Simulation summary

Compound & System & Method & Remark & Result \\
\hline
La_Si substitution in the W(110)/amorphous SiO2/W(110) sandwich containing 1.8 extra O per nm² & 3.0 Å from the electrode's outer plane at interface 1, at a site bonded to 4 O, 8.8×10¹³ per cm² & hybrid DFT (HSE06) & one site in one model; the defect moves or rebonds away from this site; includes another atom's leaving its site & Bader electrons gained by the electrode from the defect -0.40; net atomic charge of La from Bader analysis 2.19 e \\
O vacancy in a stack of monoclinic HfO2(001) sandwiched between TaN(001) electrodes & 4.6 Å from the electrode's outer plane at interface 2, in the monoclinic HfO2, at a site bonded to 3 Hf, 7.5×10¹³ per cm² & DFT (r2SCAN) & one site in one model; unstable Bader basins & Bader electrons gained by the electrode from the defect -0.01 \\
an O vacancy in a stack of amorphous HfO2 between TiN(001) electrodes & 4.3 Å from the electrode's outer plane at interface 2, in the amorphous HfO2, at a site bonded to 3 Hf, 8.6×10¹³ per cm² & DFT (r2SCAN) & one site in one model & Bader electrons gained by the electrode from the defect 0.00; minimum Hf–Hf separation across the vacancy 3.13 Å \\
N_O in an amorphous-Al2O3 stack between Mo(110) electrodes carrying 6.2×10¹⁴ additional O per cm² & 1.0 Å from the electrode's outer plane at interface 1, at a site bonded to 1 Al + 3 Mo, 8.9×10¹³ per cm² & DFT (r2SCAN) & one site in one model; the defect moves or rebonds away from this site & Bader electrons gained by the electrode from the defect -0.17; nearest-neighbor distance of the N atom, to Al 1.85 Å; net atomic charge of N from Bader analysis -1.62 e \\
N on O's site in a stack of amorphous Al2O3 between W(110) electrodes & 1.4 Å from the electrode's outer plane at interface 1, at a site bonded to 1 Al + 3 W, 8.8×10¹³ per cm² & DFT (r2SCAN) & one site in one model; unstable Bader basins & Bader electrons gained by the electrode from the defect -0.27; net atomic charge of N from Bader analysis -1.75 e \\
interstitial H in a stack of amorphous SiO2 between Mo(110) electrodes with 1.8 more O per nm² & 1.0 Å from the electrode's outer plane at interface 1, 8.9×10¹³ per cm² & DFT (PBEsol) & one site in one model & Bader electrons gained by the electrode from the defect -0.39; net atomic charge of H from Bader analysis -0.41 e \\
interstitial N in a stack of amorphous Al2O3 between TiN(001) electrodes with 5.2 more O per nm² & 1.0 Å from the electrode's outer plane at interface 1, 8.6×10¹³ per cm² & DFT (PBEsol) & one site in one model; includes another atom's leaving its site & Bader electrons gained by the electrode from the defect -1.29; net atomic charge of N from Bader analysis -0.96 e \\
F on O's site in a stack of amorphous SiO2 between Pt(111) electrodes & 2.2 Å from the electrode's outer plane at interface 1, at a site bonded to 2 Pt + 1 Si, 9.9×10¹³ per cm² & DFT (PBEsol) & one site in one model & Bader electrons gained by the electrode from the defect 0.39; net atomic charge of F from Bader analysis -0.86 e \\
F_O in a stack of (010)-oriented m-HfO2 between (111)-oriented Pt electrodes & 2.4 Å from the electrode's outer plane at interface 1, at a site bonded to 2 Hf + 1 Pt, 9.4×10¹³ per cm² & DFT (r2SCAN) & one site in one model & Bader electrons gained by the electrode from the defect 0.36; nearest-neighbor distance of the F atom, to Hf 2.11 Å; net atomic charge of F from Bader analysis -0.80 e \\
N-for-O substitution in the TaN(001)/a-Al2O3/TaN(001) stack & 2.1 Å from the electrode's outer plane at interface 1, at a site bonded to 2 Al + 1 Ta, 8.0×10¹³ per cm² & DFT (PBEsol) & one site in one model & Bader electrons gained by the electrode from the defect -0.43; net atomic charge of N from Bader analysis -2.07 e \\
O interstitial in an Pt(111)/amorphous Al2O3/Pt(111) stack & 1.2 Å from the electrode's outer plane at interface 1, 9.9×10¹³ per cm² & DFT (PBEsol) & one site in one model & Bader electrons gained by the electrode from the defect -0.95; net atomic charge of O from Bader analysis -1.03 e \\
C_O in orthorhombic Hf0.5Zr0.5O2 between TiN(111) electrodes with 5.6 extra O per nm² & 1.4 Å from the electrode's outer plane at interface 1, at a site bonded to 2 Hf + 3 Ti, 6.3×10¹³ per cm² & DFT (PBEsol) & one site in one model & Bader electrons gained by the electrode from the defect -0.55; net atomic charge of C from Bader analysis -1.87 e \\
interstitial N in a stack of amorphous HfO2 and amorphous SiO2 between TiN(001) electrodes with 1.7 more O per nm² & 2.1 Å from the electrode's outer plane at interface 1 (with the amorphous HfO2), 8.6×10¹³ per cm² & DFT (r2SCAN) & one site in one model; the defect moves or rebonds away from this site & Bader electrons gained by the electrode from the defect -1.29; nearest-neighbor distance of the N atom, to Ti 1.88 Å; net atomic charge of N from Bader analysis -1.62 e \\
O_i in a supercell of amorphous ZrO2 between TiN(001) electrode slabs & 1.9 Å from the electrode's outer plane at interface 1, 8.6×10¹³ per cm² & hybrid DFT (HSE06) & one site in one model; includes another atom's leaving its site & Bader electrons gained by the electrode from the defect -0.01; net atomic charge of O from Bader analysis -1.33 e \\
O interstitial in an W(110)/amorphous HfO2/W(110) stack & 1.2 Å from the electrode's outer plane at interface 1, 8.8×10¹³ per cm² & hybrid DFT (HSE06) & one site in one model & Bader electrons gained by the electrode from the defect -1.10; net atomic charge of O from Bader analysis -1.29 e \\
N on O's site in a stack of amorphous SiO2 between Ru(0001) electrodes with 1.1 more O per nm² & 4.4 Å from the electrode's outer plane at interface 1, in the amorphous SiO2, at a site bonded to 2 Si, 10.5×10¹³ per cm² & LAK & one site in one model & Bader electrons gained by the electrode from the defect -0.45; net atomic charge of N from Bader analysis -2.20 e \\
V_O defect in a stack of a-SiO2 sandwiched between TaN(001) electrodes, with added O at an areal density of 4.0 nm⁻² & 3.9 Å from the electrode's outer plane at interface 1, in the amorphous SiO2, at a site bonded to 2 Si, 8.0×10¹³ per cm² & LAK & one site in one model & Bader electrons gained by the electrode from the defect 0.01 \\
N_O in a-Al2O3 between ruthenium electrodes with (0001) surfaces & 1.4 Å from the electrode's outer plane at interface 1, at a site bonded to 2 Al + 1 Ru, 10.5×10¹³ per cm² & DFT (PBEsol) & one site in one model; the defect moves or rebonds away from this site & Bader electrons gained by the electrode from the defect 0.22; net atomic charge of N from Bader analysis -1.21 e \\
F_O in a-ZrO2 between platinum electrodes with (111) surfaces & 2.4 Å from the electrode's outer plane at interface 1, at a site bonded to 1 Pt + 3 Zr, 9.9×10¹³ per cm² & DFT (PBEsol) & one site in one model & Bader electrons gained by the electrode from the defect 0.33; net atomic charge of F from Bader analysis -0.77 e \\
La-for-Hf substitution in the Ti3AlC(001)/a-HfO2/Ti3AlC(001) stack & 2.7 Å from the electrode's outer plane at interface 1, at a site bonded to 1 Al + 5 O, 7.2×10¹³ per cm² & LAK & one site in one model & Bader electrons gained by the electrode from the defect -0.17; net atomic charge of La from Bader analysis 2.04 e \\
V_O defect in a stack of a-SiO2 sandwiched between TiN(001) electrodes, with added O at an areal density of 1.7 nm⁻² & 3.8 Å from the electrode's outer plane at interface 2, in the amorphous SiO2, at a site bonded to 2 Si, 8.6×10¹³ per cm² & DFT (r2SCAN) & one site in one model & Bader electrons gained by the electrode from the defect 0.03; minimum Si–Si separation across the vacancy 2.36 Å \\
La on Hf's site in a stack of amorphous HfO2 between Ru(0001) electrodes & 2.6 Å from the electrode's outer plane at interface 1, at a site bonded to 5 O + 3 Ru, 10.5×10¹³ per cm² & hybrid DFT (HSE06) & one site in one model; run without spin & Bader electrons gained by the electrode from the defect -0.37; net atomic charge of La from Bader analysis 2.06 e \\
interstitial F in a stack of orthorhombic Hf0.5Zr0.5O2 between W(001) electrodes with 6.0 more O per nm² & 2.5 Å from the electrode's outer plane at interface 1, 7.5×10¹³ per cm² & DFT (r2SCAN) & one site in one model; the defect moves or rebonds away from this site & Bader electrons gained by the electrode from the defect -0.55; nearest-neighbor distance of the F atom, to Zr 2.09 Å; net atomic charge of F from Bader analysis -0.80 e \\
TaC(001)/m-HfO2(001)/TaC(001) stack with an interstitial F & 2.3 Å from the electrode's outer plane at interface 1, 7.5×10¹³ per cm² & LAK & one site in one model & Bader electrons gained by the electrode from the defect -0.48; net atomic charge of F from Bader analysis -0.83 e \\